DFT results

Formula	Space group	System	Theory	Remark	Result
hexagonal AuHfZn4	No. 191	-0.8% uniaxial strain along [0001]	MACE-MPA-0 (machine-learned potential)	-	mean atomic volume 16.2 Å^3/atom
triclinic C4H5N3O2	No. 1	at 1.5 GPa	r2SCAN+D3(BJ)	-	calculated minimum direct band gap 2.360 eV
monoclinic BrI2	No. 5	-	evGW0@r2SCAN	doubtful: the step to a band edge, which was taken from another method's bands, may not hold here	calculated band gap 2.78 eV
rhombohedral As2Cs2CuKRb2	No. 166	-	PBEsol	-	calculated minimum direct band gap 0.803 eV
tetragonal Al2CuNiRu2	No. 99	-	PBEsol	-	mean atomic volume 12.5 Å^3/atom
RuCo2GeSi2	Amm2	-	PBEsol+DMFT	-	long-time d-shell moment in the paramagnet (maximum over sites) 0.312 μ_B; max. instantaneous d moment 1.399 μ_B; quasiparticle mass renormalization 1.453
monoclinic Ag2AuGa6Pd	No. 3	-	MACE-MPA-0 (machine-learned potential)	-	mean atomic volume 18.5 Å^3/atom
orthorhombic lithium tetraselenophosphate (Li3PSe4)	No. 31	-2.4% biaxial strain in the (010) plane	r2SCAN	doubtful	CBM effective mass 0.87 m0
tetragonal Au2BaF12	No. 115	-	PET-MAD-S 1.6+D3(BJ) (machine-learned potential)	without LO-TO splitting	highest phonon wavenumber at q = 0 (without LO–TO splitting) 642 cm-1
tetragonal AsIr2Pd2Sb	No. 99	-	r2SCAN	-	E_f -0.26 eV atom⁻¹
trigonal GaIn7S3Se5	No. 156	-	r2SCAN+rVV10	-	calculated band gap 0.79 eV
BaZnGa2In	I-4m2	-	HSE06	-	calculated band gap 0.00 eV